First-principles data

amorphous indium-zinc oxide (5:1 In:Zn), In atom (bonded to 6 O; 2.62 Å from the defect) at an O vacancy holding two H (charge +2; as one H on metal and a hydroxyl; the missing O was bonded to 3 In; nearest metals In at 2.0 Å, In at 2.1 Å, In at 2.3 Å, Zn at 3.4 Å and In at 3.6 Å) | r2SCAN (remark: such values missed their lab check, which had only other elements; a learned potential made the glass) | ¹¹⁵In NMR quadrupolar coupling parameter C_Q: -255 MHz | EFG asymmetry parameter η: 0.87
Hf(CH3O)(MeCp)2(CH3) adsorbed on Hf/N-terminated HfN(100) | r²SCAN+rVV10//rev-vdW-DF2 (remark: the same calculation in rev-vdW-DF2 missed its lab check on binding energies) | free energy of adsorption with harmonic vibrational contributions at 200 °C and 10 Pa: -1.34 eV | free energy of adsorption with harmonic vibrational contributions at 300 °C and 10 Pa: -1.02 eV | free energy of adsorption with harmonic vibrational contributions at 400 °C and 10 Pa: -0.70 eV
Hf(NMe2)4 on the clean Nb(110) surface, intact molecule, surface coverage 0.81 nm^-2 | r²SCAN+rVV10 | shortest N_ads–Nb_surf bond distance: 2.32 angstrom | largest Hf-N bond length change, adsorbed minus free molecule: 0.133 angstrom | largest C-N bond length change, adsorbed minus free molecule: 0.026 angstrom | largest C-H bond length change, adsorbed minus free molecule: 0.015 angstrom
β-gallium(III) oxide, defect pair of In replacing Ga and Zn replacing Ga (InGa–ZnGa), charge 0, spin 1/2, on the Ga site with 4 O at a mean 1.84 Å and the Ga site with 6 O at a mean 2.00 Å, about Cs symmetry, nucleus: O with 3 Ga at 1.84 to 1.92 Å, 2.78 Å from the atom with the most spin, mean of 2 alike | r²SCAN on HSE06 geometries | ¹⁷O nuclear quadrupole coupling e²Qq/h: 6.59 MHz | Voronoi atomic spin population ρ: 0.023 electrons
Y2O3(111) (bixbyite, hydroxylated, 3.1 bridging OH per nm²), reaction O-H* + O-Y(MeCp)2* → (O)2Y(MeCp)* + MeCpH (later ligand exchange; following O-H* + Y(MeCp)3 → O-Y(MeCp)2* + MeCpH; the grafted Y is bonded to one O and one OH of the surface), cell area 1.94 nm² | r²SCAN+rVV10 (remark: not checked against measurements) | desorption energy of the gaseous byproduct: 0.06 eV
anatase TiO2:Ta (I41/amd) with Ta_Ti on 6.25% of Ti sites, 1.8×10²¹ cm⁻³, neutral dopants in a periodic supercell, undoped r2SCAN lattice parameters, without SOC | HSE06 on r²SCAN geometries (remark: not checked against measurements) | E_F − E_C (rigid-band approximation, undoped host at the same electron concentration): 0.495 eV | density of states at the Fermi energy for a rigid-band model of the pristine host with equal electron density: 7.6e+21 per eV per cm³
ditantalum nitride (#162), He at a vacancy trap on the Ta sublattice, He coordinated by 3 N, vacancy formation energy included, He referenced to He gas and removed Ta to elemental Ta | PBEsol on rescaled r²SCAN geometries (remark: not checked against measurements) | heat of solution without zero-point correction: 3.71 eV | ΔE_sol (with r2SCAN ZPE correction): 3.80 eV
Al0.25Ga0.75As grown pseudomorphically on GaAs(001), As atom (bonded to 1 H at 1.53 Å, 1 Al at 2.47 Å and 2 Ga at 2.47 Å; bonded to the added H; 4.7 Å into the Al0.25Ga0.75As from the interface) at interstitial H (charge +1; 5.6 Å into the Al0.25Ga0.75As from the interface) in a stack | HSE06 (remark: one small model of the interface; the alloy is an ordered stand-in) | ground-state IAO charge of As: 0.05 e
aluminum nitride, defect pair of S replacing N and Sc replacing Al (SN–ScAl), charge 0, spin 1/2, about Cs symmetry, nucleus: N with 4 Al at 1.87 to 1.91 Å, 5.34 Å from the atom with the most spin | PBEsol on HSE06 geometries (remark: rough, as it's sensitive to the k-mesh) | ¹⁴N Fermi contact hyperfine constant: 8.44 MHz | axial part b of the ¹⁴N hyperfine interaction (A∥ = a_iso + 2b): 0.14 MHz
F occupying the oxygen site in amorphous 2:1:3 In-Ga-Zn oxide, oxygen position formerly bound to one zinc atom at 2.16 Å and three indium atoms at 2.05, 2.28 and 2.29 Å | HISS (remark: a learned potential made the glass; not checked against measurements; one site in one model) | Fermi level, counted upwards from the conduction band minimum, at which the ion takes two electrons and parts into a neutral O vacancy and a distant ion (charge +1): 0.57 eV
amorphous In-Zn oxide (In:Zn = 1:5), Zn atom (bonded to 4 O at 1.90 to 2.04 Å), defect-free, quenched sample 6 | r²SCAN with semicore states (remark: such values missed their lab check; a learned potential made the glass) | C_Q(⁶⁷Zn): 19.3 MHz
ZrO2:Zn (3.12 cat%) in the monoclinic P21/c phase with compensating V_O on 1.56% of sites, film constrained in plane to the (111) net of the polar phase, biaxially strained by +2%, own lowest-energy orientation, alloy modeled by one Zr31ZnO63 SQS | HSE06 on r²SCAN+rVV10 geometries (remark: not checked against measurements) | offset of the highest occupied level from that of the polar Pca2_1 film, aligned at the anions: -0.13 eV | lowest unoccupied level relative to that of the polar Pca21 film, aligned at the anions: -0.06 eV
clean Pd(111), C atom (in C6H18N3Si; bonded to 3 H and N; 4.7 Å above the adsorbate-free surface's top heavy atom; one of 5 alike) of reacted SiH(NMe2)3 (split into C6H18N3Si (on Pd) and H (on Pd)), areal coverage of 0.95 per square nanometer | r²SCAN on r²SCAN+rVV10 geometries (remark: other products may be lower) | Q_Bader of C (ground state): 0.39 e | range (max − min) of C 1s shifts over like atoms in the initial-state approximation: 0.12 eV
Sc in place of one Ta atom 4.0 Å below the Al-terminated Al3Ta(110) surface | RPBE on rescaled rev-vdW-DF2 geometries (remark: the same calculation in rev-vdW-DF2 missed its lab check on pure metals) | ΔE_sub (Sc from Sc(s), Ta to Ta(s)): -0.03 eV
amorphous gallium-zinc oxide (5:1 Ga:Zn), Ga atom (bonded to 4 O; 2.42 Å from the defect) at interstitial H (charge -1; as a hydroxyl; nearest metals Ga at 2.3 Å, Ga at 2.4 Å, Ga at 2.6 Å, Zn at 2.7 Å and Ga at 3.1 Å) | r2SCAN (remark: not checked against measurements; a learned potential made the glass; metals trap two of the electrons; without the cell's charged background, about 0.2 eV higher per unit of positive charge; with the core hole its sign may differ) | initial-state ΔBE(Ga 1s) vs. the Ga mean in the defect-free film: 0.01 eV | initial-state Ga 1s core-level shift (CLS) from the same atom's binding energy in the pristine structure: -0.22 eV
GeS2 (amorphous), one H2O molecule, bottleneck geometry for a single cell: centre to nearest atom of the empty glass 2.58 Å, shortest guest–glass separation H···S 2.44 Å | r²SCAN on r²SCAN+rVV10 geometries (remark: not checked against measurements; a learned potential made the glass; what the saddle joins is unconfirmed; the barrier is only a lower bound for its path; one of the path's saddles is unconfirmed, so the barrier may be too low; a lower path may be missing) | E_a for permeation (highest transition state on the easiest route through the glass vs. the free gas): 0.28 eV | E_a for diffusion (highest transition state on the easiest route through the glass vs. the most stable site): 1.54 eV
cyclo[C(CH2CH3)CH2CH2CH2CH2]* ⟶ cyclo[C(CH2CH3)CH2CH2CH2CH]* + H* on Ni2Al3(10-11) with Al termination | RPBE//rev-vdW-DF2 | activation barrier relative to the adsorbed reactant: 1.05 eV
titanium silicon carbide (#194), vacancy-mediated migration of Na, on the Si sublattice, in a pair with one Si vacancy | optB86b-vdW on r²SCAN geometries (remark: the same calculation in r2SCAN missed its lab check; diffusion in real samples may be far faster) | equilibrium-vacancy diffusion activation energy with μ_Si set to bulk Si: 3.24 eV
amorphous SiO2 with 4.1 OH per nm², etch step (*O)3SiF + HF(g) + NH3(g) → (*O)2SiF2 + *OH + NH3(g) (HF breaking the Si-O back bond, with NH3 as the proton's relay), at a site where one Si atom starts bonded to F at 1.59, O at 1.60, O at 1.63, O at 1.63 Å, 1.45 nm² cell | transition-state theory on HSE06-D3(BJ)//r²SCAN+rVV10 (remark: r2SCAN+rVV10 missed its lab check on barriers; one patch of a glass that a learned potential made; one site of one small amorphous model; the products lie above the transition state; the reference surface relaxed to a lower form; the surface is metastable, as it has a lower form) | log10 k (k in s⁻¹) at 25 °C, starting from the adsorbed state: 2.9 | log10 k (k in s⁻¹) at 250 °C, starting from the adsorbed state: 7.3 | log10 k (k in s⁻¹) at 600 °C, starting from the adsorbed state: 9.7
O vacancy capturing one H in amorphous In-Si-O (In:Si = 14:1) | DD-PBE0 (remark: a learned potential made the glass; not checked against measurements; in r2SCAN it would probably ionise first at some sites) | inter-site standard deviation of the lowest single-step barrier, metal-bound H to hydroxyl, charge +1: 0.23 eV | SD over sites of the lowest one-hop barrier, H moving among the metal atoms, q = +1: 0.28 eV
amorphous In-Ga-Zn oxide (In:Ga:Zn = 2:3:1), O atom (neighbours Ga at 1.90 Å (which has 3 O), In at 2.15 Å (6 O), In at 2.20 Å (5 O); 3.25 Å from the defect) at an O vacancy (charge 0; the missing O was bonded to 2 Ga and 1 Zn; nearest metals Ga at 1.6 Å, Ga at 1.7 Å, Zn at 2.7 Å, Ga at 3.4 Å and Zn at 3.5 Å) | r²SCAN with half a core hole (remark: such values missed their lab check; a learned potential made the glass) | chemical shift of the O K absorption edge onset vs. the same atom with the defect absent: -0.48 eV | centre-of-gravity shift of the O K-edge absorption spectrum with respect to the same atom in the defect-free cell: 0.00 eV
titanium disilicide (#63), Br interstitial migration, in its stable configuration Br displaces Si and occupies its site, along [001], where diffusion is fastest | r²SCAN + harmonic transition-state theory (remark: not checked against measurements; the lowest interstitial has a host atom off its site, which may take a high barrier to reach; the small cell strains the saddle, raising its energy; the barrier for three-dimensional diffusion is at rougher settings; one hop wasn't confirmed by a DFT saddle, so a barrier may be higher; a lower path may have been missed; most of the impurity would be trapped at vacancies, so a measured diffusivity would be lower; reaching this path from the most stable site may cost more) | log10 diffusivity (m²/s, T = 100 °C): -28.0 | log10 diffusivity (m²/s, T = 400 °C): -18.6 | log10 diffusivity (m²/s, T = 800 °C): -14.1 | diffusion E_a (local Arrhenius slope, 400 °C): 1.59 eV | base-10 logarithm of the Arrhenius prefactor for diffusion in m²/s at 400 °C: -6.7
rutile (titanium dioxide), defect pair of Al replacing Ti and F replacing O (AlTi–FO), charge -1, spin 1/2, about C1 symmetry, nucleus: Ti with 6 O at 1.92 to 2.00 Å, 3.57 Å from the atom with the most spin, mean of 2 alike | r²SCAN on HSE06 geometries | Voronoi atomic spin population ρ: 0.027 electrons
the gas-phase oxidative addition PtCl2(CO)2 + H2S → PtH(SH)Cl2(CO)2 | PBE0-D3(BJ)//ωB97X-D3(BJ) (remark: the same calculation in ωB97M-V missed its lab check on transition metals' reaction enthalpies) | enthalpy change from reactants to products at 298 K: 106.3 kJ mol⁻¹
AlI3 adsorbed on the Br-precovered (7.7 nm⁻²), Al/Sc-terminated Al3Sc(111) surface, supercell area of 1.16 nm² | rev-vdW-DF2 (remark: this method missed its lab check on clean surfaces) | chemisorption or physisorption energy (negative if bound): -0.68 eV
amorphous GeSe, one Ar atom, at one cell's bottleneck, in a ring of 11 Ge and 5 Se atoms, centred 1.83 Å from the nearest atom of the undisturbed glass, closest contact Ar to Se 3.00 Å | r²SCAN on r²SCAN+rVV10 geometries (remark: not checked against measurements; a learned potential made the glass; the top is approximate, as no saddle converged) | E_a for permeation (highest transition state on the easiest route through the glass vs. the free gas): 1.70 eV | E_a for diffusion (highest transition state on the easiest route through the glass vs. the most stable site): 1.29 eV
elementary step SiCl4* → SiCl3* + Cl* over Ni/Si-terminated NiSi(111) with 7.8 Ni adatoms per nm², supercell area of 1.16 nm² | optB88-vdW//rev-vdW-DF2 (remark: the same calculation in rev-vdW-DF2 missed its lab check on clean surfaces' barriers; DFT didn't follow the whole path) | activation barrier relative to the adsorbed reactant: 0.14 eV | TS energy vs. gas-phase reactant: -0.79 eV
rearranged form of bare monoclinic ZrO2(001), after adsorbing 8.4 HF per nm², reaction HF(g) → HF(surface, split or whole), 1.07 nm² cell | RPBE//r²SCAN+rVV10 (remark: not checked against measurements; a rebuilt layer, which a real surface needn't reach) | mean energy change of the reaction on going from zero to this coverage: -1.11 eV | incremental reaction energy, averaged from 5.6 per nm² up to this coverage: -0.59 eV
(C, O)-codoped wurtzite Al0.75Sc0.25N (4.17% and 4.17% of anion sites, respectively), zero external stress, random alloy modelled by one Al36Sc12C2N44O2 SQS | HSE06 on r²SCAN+rVV10 geometries (remark: this method missed its lab check) | calculated band gap (counting any defect levels): 3.72 eV
Rh(CH2CHCHCH2)Cp adsorbed on Rh(111) precovered with 1.9 (Cp) per nm², supercell area of 1.57 nm² | optB88-vdW//rev-vdW-DF2 (remark: the same calculation in rev-vdW-DF2 missed its lab check on clean surfaces) | formation energy (against Rh(CH2CHCHCH2)Cp(g)): -1.65 eV | coverage-induced change in adsorption energy from the clean surface (positive if weaker): 1.15 eV
SiH2CH3 adsorbed on Si-terminated Mo3Si(110) precovered with 7.4 CH3 per nm², 1.35 nm² cell | optB88-vdW//rev-vdW-DF2 (remark: the same calculation in rev-vdW-DF2 missed its lab check on clean surfaces; the layer has a lower arrangement that the search missed) | formation energy relative to CH4(g), SiH4(g) and H2(g): -0.07 eV | coverage-induced change in adsorption energy from the clean surface (positive if weaker): 0.82 eV
amorphous indium-zinc oxide (2:1 In:Zn), H atom (neighbours Zn at 1.59 Å (which has 4 O), Zn at 2.25 Å (5 O); nearest O at 2.67 and 2.73 Å) at interstitial H (charge -1; as H on metal; nearest metals Zn at 1.6 Å, Zn at 2.2 Å, Zn at 2.7 Å, In at 2.8 Å and Zn at 3.0 Å) | r2SCAN (remark: such values missed their lab check, which had only other elements; a learned potential made the glass; usually not the lowest form at this charge; includes a lasting rearrangement of the glass) | ²H QCC (C_Q): 0.061 MHz | EFG asymmetry parameter η: 0.05